Calculated properties

G0W0@ωB97X-D3(BJ)//ωB97X-D3(BJ) gives gaseous InF3(SMe2) (name: (dimethyl sulfide)trifluoroindium) (remark: not checked against measurements) an ionisation energy of occupied level 8, counted from the highest, degenerate levels grouped of 15.5 eV, an ionisation energy of occupied level 9, counted from the highest, degenerate levels grouped of 15.8 eV, an ionisation energy of occupied level 10, counted from the highest, degenerate levels grouped of 16.2 eV, an ionisation energy of occupied level 11, counted from the highest, degenerate levels grouped of 16.9 eV, an ionisation energy of occupied level 12, counted from the highest, degenerate levels grouped of 21.3 eV and an ionisation energy of occupied level 13, counted from the highest, degenerate levels grouped of 24.3 eV.

r²SCAN with semicore states gives a Ga atom (bonded to 4 O at 1.79 to 1.89 Å) in a-InGaO (In:Ga = 1:1) (no defects, quench #8) (remark: such values missed their lab check; a learned potential made the glass) a ⁷¹Ga quadrupole coupling constant (C_Q) of -19.2 MHz.

HSE06-D3(BJ)//r²SCAN+rVV10 gives the reaction La* + 3 Cl* + 2 CH3SH(g) → La vacancy + LaCl(SCH3)2(g) + 2 HCl(g) at a top La atom (originally bonded to 8 Cl) on LaCl₃(10-10) facet (1.96 nm² supercell) (remark: r2SCAN+rVV10 missed its lab check on which materials etch) a total reaction energy per atom removed of 6.76 eV.

DFT-r2SCAN gives interstitially incorporated Co in amorphous Ta₃N₅ (in the +2 charge state, mean over the most stable site of each cell) (remark: a learned potential made the glass) a Bader charge on the Co atom of 1.11 e and a M_tot of 2 Bohr magnetons.

DFT-r2SCAN predicts that Hf diffusion along the (10-12)[1-210] symmetric tilt grain boundary in hcp Ru (remark: this method missed its lab check) has a Hf–V pair migration energy along [1-210] (Ru sites) of 2.46 eV and a Hf–V pair migration energy along [10-1-1] (Ru sites) of 3.45 eV.

transition-state theory on RPBE//r²SCAN+rVV10 predicts that the etch step (*CH2)Si(CH3)3 + HF(g) → *CH3 + SiF(CH3)3(g) (HF breaking the last Si-C back bond) on hydroxylated (101) face of α-cristobalite (SiO₂) bearing 4.9 Q³ silanols per nm² (cell area 1.63 nm²) (remark: r2SCAN+rVV10 missed its lab check on barriers) has a log10 reaction rate (s⁻¹ per free site, from gas, 1 Torr, 25 °C) of -18.6, a log10 reaction rate (s⁻¹ per free site, from gas, 1 Torr, 250 °C) of -9.8, a log10 reaction rate (s⁻¹ per free site, from gas, 1 Torr, 600 °C) of -5.0, a log10(k/s⁻¹) for barrier crossing from the adsorbed state at 25 °C of -14.6, a log10(k/s⁻¹) for barrier crossing from the adsorbed state at 250 °C of -2.9 and a log10(k/s⁻¹) for barrier crossing from the adsorbed state at 600 °C of 3.2.

DFT-r2SCAN predicts that Rhᵢ migration in molybdenum monophosphide (space group P-6m2) (remark: not checked against measurements) has an activation energy for migration in the [001] direction of 1.90 eV, a barrier to long-range 3D migration of 2.27 eV and a transition-state solution energy of Rh, highest saddle, vs. elemental bulk Rh of 6.49 eV.

PBEsol ΔSCF on r²SCAN+rVV10 geometries gives a Cl atom (bonded to N of the surface) of reacted Cl2 (split into Cl (on Hf) and Cl (on N)) on aminated monoclinic HfO2(001), with 3.8 bridging NH2 and 3.8 bridging OH per nm² (coverage 0.95 per nm²) (remark: not checked against measurements; the surface is metastable, as it has a lower form; other products may be lower; less sure, as electrons probably drifted into a level that the hole pulls down) a Cl 2p3/2 core-electron binding energy shift (ΔCEBE) relative to Cl bound to Cl in an isolated Cl₂ molecule of -3.51 eV.

DFT-r2SCAN gives interstitial nickel atom at a 90° Shockley partial dislocation in germanium (space group Fd-3m) (Burgers vector 1/6⟨112⟩, line along ⟨110⟩, glide plane (111), core structure: glide set, with the double-period reconstruction, one defect per 16.1 Å of line) a dNN(Ni), bulk, q = 0 of 2.40 Å, a Löwdin charge of Ni in the bulk, charge state 0 of 0.49 e and a relaxation volume in the bulk, charge state 0 of 7.5 Å^3.

DFT-r2SCAN predicts that an O atom (bonded to 3 Ga; 3.39 Å from the defect) at interstitial H (charge -1; as a hydroxyl; nearest metals Zn at 2.5 Å, Ga at 2.5 Å, Ga at 2.5 Å, Ga at 2.6 Å and Ga at 2.8 Å) in a-GaZnO (Ga:Zn = 5:1) (remark: such values missed their lab check; a learned potential made the glass; metals trap two of the electrons; includes a lasting rearrangement of the glass) has a ¹⁷O quadrupolar coupling constant C_Q of 5.79 MHz and an electric field gradient asymmetry parameter of 0.38.

r²SCAN+rVV10 predicts that a single F adatom on monolayer WS2 (remark: not checked against measurements) has an adsorption energy referenced to the isolated gas-phase atom (negative if bound) of -1.316 eV.

DFT-HSE06 gives a Sn_Hf center in hafnon (hafnium(IV) silicate) (q = +1, S = 1/2, approximately C1 symmetry) a spin population summed over all Hf atoms of -0.02 electrons, a spin population summed over all O atoms of 1.03 electrons, a spin population summed over all Si atoms of -0.01 electrons and a spin population summed over all Sn atoms of 0.00 electrons.

transition-state theory with Eckart tunneling on r²SCAN-D4//ωB97X-D3(BJ) gives the gas-phase ligand exchange Cu(dmap)2 + SiH(CH3)3 → CuH(dmap) + Si(CH3)3(OCH(CH2N(CH3)2)(CH3)) (dmap: 1-dimethylamino-2-propoxide) (remark: not checked against measurements) a common logarithm of the high-pressure limiting rate coefficient in cm³ molecule⁻¹ s⁻¹ at 100 °C of -22.2, a common logarithm of the high-pressure limiting rate coefficient in cm³ molecule⁻¹ s⁻¹ at 200 °C of -20.9, a common logarithm of the high-pressure limiting rate coefficient in cm³ molecule⁻¹ s⁻¹ at 300 °C of -20.1 and a common logarithm of the high-pressure limiting rate coefficient in cm³ molecule⁻¹ s⁻¹ at 400 °C of -19.4.

ωB97M-V/C-PCM//B3LYP-D4 predicts that the aqueous Ge(OH)₃-Cl + H₃PO₄ reaction (Ge-Cl cleavage) (1 M etchant, 3 more waters treated explicitly, associative channel) (remark: this method missed its lab check) has a G(first intermediate, adduct) − G(separated reactants) at 25 °C of -16.7 kJ mol⁻¹.

DFT-r2SCAN gives an In atom (bonded to 6 O; 3.74 Å from the defect) at an O vacancy holding one H (charge -1; as H on metal; the missing O was bonded to 2 In and 2 Zn; nearest metals Zn at 1.9 Å, In at 2.1 Å, In at 2.3 Å, Zn at 2.7 Å and Zn at 3.2 Å) in amorphous In-Zn oxide (In:Zn = 1:2) (remark: not checked against measurements; a learned potential made the glass; it may ionize in a larger cell; metals trap two of the electrons, and in HSE06 such forms are almost never as stable as charge +1; without the cell's charged background, about 0.2 eV higher per unit of positive charge; with the core hole its sign may differ) an initial-state indium 1s core-electron binding energy minus its mean value in the film without defects of -0.28 eV and an initial-state In 1s core-level binding energy shift relative to the same atom in the defect-free structure of 0.07 eV.

r²SCAN+rVV10 gives a 3-atom Rh cluster on bare RuAl(110) (lowest form found, unreacted with the surface) (remark: this method missed its lab check; the program warned about an electronic state; the slab's magnetism may be an artefact) an Eb = [n E_adatom/slab − E_cluster/slab − (n − 1) E_slab]/n of 0.25 eV and a reaction energy for cluster(N) → cluster(N−1) + isolated adatom, all adsorbed of 0.58 eV.

DFT-r2SCAN predicts that a single Y impurity in OSG (SiCOH) with a CH3/Si ratio of 1 (charge: +1, configurational average over supercells) (remark: not checked against measurements; the glass is a bond-switching model; a saddle is unconfirmed; a lower path may be missing) has a barrier for 10 Å migration out of its deepest site of 4.53 eV.

PBEsol on HSE06 geometries predicts that a Mg_Zn-Li_Zn pair in indium gallium zinc oxide (space group P2/m) (Ga and Zn ordered in rows, charge +1, spin 1, about Cs symmetry, nucleus: Li with 4 O at 1.92 to 1.99 Å, part of the defect, 1.99 Å from the atom with the most spin) has a ⁷Li Fermi contact coupling A_iso of -2.13 MHz, a ⁷Li dipolar hyperfine coupling T (A∥ = a_iso + 2T) of 0.70 MHz, a quadrupole coupling constant χ(⁷Li) of -0.09 MHz and a net unpaired spin inside the atomic Voronoi polyhedron of -0.006 electrons.

ωB97X-D3(BJ) predicts that the transition state of the gas-phase reaction Mo((CH3)3CN)2(N(CH3)2)2 + SiH3OH → Mo((CH3)3CNH)((CH3)3CN)(N(CH3)2)2(OSiH3) (singlet path; second reactant: a molecular model of a lone silanol, in its smallest model; surface modeled: silica) has an absolute frequency of the imaginary mode of 1176 cm⁻¹, a Mo–H distance for the extra bond between the two reactants of 2.23 Å, a MBO of the extra Mo–H bond between the two reactants of 0.13 and an overall charge on the first reactant's atoms by Hirshfeld (stockholder) partitioning of 0.28 e.

ωB97M-V/SMD//B3LYP-D4 predicts that the aqueous cleavage of the Si-N bond of SiF3-N(SiH3)2 (a cluster model of silicon nitride) by HF2⁻ (2 further explicit waters, etchant at 1 mol/L, associative path) (remark: this method missed its lab check) has a free energy of adduct intermediate IM3 with respect to the isolated reactants at 25 °C of -70.7 kJ mol⁻¹, a G(TS4) − G(separated reactants) for Si-N cleavage at 25 °C of -57.0 kJ mol⁻¹ and a Gibbs free energy change from the separated reactants to the product complex at 25 °C of -77.2 kJ mol⁻¹.

DFT-r2SCAN gives an Y_Ti center in pentatitanium trisilicide (space group P6₃/mcm) (most stable of the symmetry-inequivalent sites) an atomic magnetic moment of yttrium of 0 Bohr magnetons, a V_rel of 12.1 Å^3, a d_min(Y-Si) of 2.68 Å and a d_min(Y-Ti) of 3.15 Å.

r²SCAN with HSE06 band edges predicts that I on As's site in CuAu-ordered GaAlAs2 (space group P-4m2) (an ordered alloy) has a ZPL energy for hole capture by the 0 charge state of 1.37 eV, a Franck–Condon shift for hole capture at charge 0 of 0.42 eV, a mean phonon energy of the q → q + 1 hole-capture transition with q = 0 of 24 meV, a Huang–Rhys factor (lower bound) for hole capture in the 0 charge state of 17.5, a classical energy barrier for hole capture by multiphonon emission at charge 0 of 0.53 eV and an emission FWHM at room temperature for hole capture in charge state 0 of 0.36 eV.

LAK on r²SCAN geometries gives an In atom (bonded to 6 O; to 5 O without the defect; 3.59 Å from the defect) at an O vacancy holding one H (charge +1; as H on metal; the missing O was bonded to 4 In; nearest metals In at 1.9 Å, In at 2.3 Å, In at 2.6 Å, In at 2.8 Å and In at 3.3 Å) in a-InGaO (In:Ga = 3:1) (remark: such values missed their lab check, which had only other elements; a learned potential made the glass) a nuclear quadrupole interaction constant C_Q(¹¹⁵In) of 234 MHz.

HISS predicts that a Sc_Zr center in monoclinic zirconium(IV) oxide (space group P2₁/c) (total magnetic moment 2 μB for q = +1 and 1 μB for q = 0, metastable configuration at q = 0) (remark: the same atoms are lower as another defect; such values missed their lab check) has an effective mode energy in charge state +1, one-dimensional +1/0 configuration coordinate of 35 meV, a lattice relaxation energy in charge state 0, starting from the relaxed structure of charge state +1 of 1.42 eV, a Huang–Rhys S of the final charge state 0 after a vertical transition at the geometry of charge state +1 of 33, an effective mode energy in charge state 0, one-dimensional +1/0 configuration coordinate of 38 meV and a free-to-bound emission linewidth at 0 K (electron capture in charge state +1) of 0.56 eV.

r²SCAN + T-matrix and Boltzmann transport predicts that a Cd_Si center in zincblende GeSi (space group F-43m) (ordered model, q = -2, n_def = 1×10²⁰ cm⁻³, without phonon-carrier scattering) (remark: this method missed its lab check on dopants that give free carriers; the real, disordered material conducts heat much less well) has a ⟨τph-def⁻¹⟩ at 0.5 THz (IFC perturbation only) of 0.017 ns⁻¹, a ⟨τph-def⁻¹⟩ at 1 THz (IFC perturbation only) of 0.29 ns⁻¹, a ⟨τph-def⁻¹⟩ at 1.5 THz (IFC perturbation only) of 1.9 ns⁻¹, a ⟨τph-def⁻¹⟩ at 2 THz (IFC perturbation only) of 17 ns⁻¹, a ⟨τph-def⁻¹⟩ at 3 THz (IFC perturbation only) of 110 ns⁻¹ and a ⟨τph-def⁻¹⟩ at 4 THz (IFC perturbation only) of 64 ns⁻¹.

r²SCAN+rVV10 predicts that ZnO in the NaCl (B1) structure containing 16.7% lithium and 16.7% indium on the metal sites (zero external stress, random alloy modelled by one Zn₃₂Li₈In₈O₄₈ SQS) has a Bader charge of Zn (average) of 1.33 e, a Bader charge of In (average) of 1.92 e, a Bader charge of Li (average) of 0.90 e and a Bader charge of O (average) of -1.35 e.

collision-limit rate theory on r²SCAN-D4//ωB97X-D3(BJ) predicts that the gas-phase ligand-exchange reaction Zr(N(CH₃)₂)4 + AlH₃ → ZrH(N(CH₃)₂)3 + AlH₂(N(CH₃)₂) (remark: not checked against measurements; no saddle was found, and the real rate may be far lower; the pair may be trapped as a complex) has a log10 of an upper limit on the rate constant (cm³ molecule⁻¹ s⁻¹) at 100 °C in the high-pressure limit of -9.4, a log10 of an upper limit on the rate constant (cm³ molecule⁻¹ s⁻¹) at 200 °C in the high-pressure limit of -9.3, a log10 of an upper limit on the rate constant (cm³ molecule⁻¹ s⁻¹) at 300 °C in the high-pressure limit of -9.3 and a log10 of an upper limit on the rate constant (cm³ molecule⁻¹ s⁻¹) at 400 °C in the high-pressure limit of -9.3.

DFT-HSE06 gives substitutional vanadium on the Si site adjacent to substitutional S on the C site in 4H-carborundum (space group P6₃mc) (4H polytype, charge +2, spin 1/2, on the quasi-cubic site of C and the quasi-cubic site of Si, about Cs symmetry, nucleus: C with 3 Si at 1.86 to 1.87 Å and 1 V at 1.95 Å, 1.95 Å from the atom with the most spin, mean of 2 alike) a smallest-magnitude principal value of the ¹³C hyperfine tensor of -7.56 MHz, an A(¹³C) principal value (second largest in magnitude) of -16.7 MHz, a ¹³C hyperfine tensor eigenvalue with the largest absolute value of -17.6 MHz and a core polarisation term of the ¹³C isotropic HFCC of 0.61 MHz.

optB88-vdW//rev-vdW-DF2 predicts that RhCl(CO)_ads → RhCl_ads + CO_ads on the Rh(211) slab (areal density of preadsorbed CO = 5.6 nm⁻²) (supercell area of 1.07 nm²) (remark: this method puts whole depositions too far uphill; an adsorbed state may be short-lived) has a ΔE of reaction with adsorbates at infinite separation of -0.03 eV.

harmonic transition-state theory on RPBE//rev-vdW-DF2 predicts that the elementary reaction cyclo[C(CH₃)CH₂CH₂CH₂CH]_ads → cyclo[C(CH₃)CH₂CH₂CHCH]_ads + H_ads over Al-terminated D023-type ZrAl₃(110) (remark: the reactant is unbound in this method, so this means little) has a log₁₀ of the forward rate constant kf (s⁻¹) at 200 °C of 2.4, a log₁₀ of the forward rate constant kf (s⁻¹) at 300 °C of 4.3 and a log₁₀ of the forward rate constant kf (s⁻¹) at 400 °C of 5.6.

r²SCAN on HSE06 geometries gives N on O's site next to interstitial Cu in alpha-Al2O3 (space group R-3c) (charge +3, spin 3/2, about C1 symmetry, nucleus: Cu with 5 O at 1.91 to 1.98 Å, 1 N at 1.93 Å and 1 Al at 2.28 Å, part of the defect, 1.93 Å from the atom with the most spin) (remark: transition-metal guests' couplings missed their lab check; much of the isotropic part may be the PAW potential's error; the orbital term is left out, and may be large) a ⁶³Cu isotropic hyperfine constant of -166 MHz.

B2GP-PLYP-D3(BJ)//ωB97X-D3(BJ) gives the gas-phase dissociation Fe(CO)3(thf) → Fe(CO)3 + THF (thf: tetrahydrofuran) (remark: not checked against measurements; spin-contaminated) a BDE at 0 K of 0.63 eV.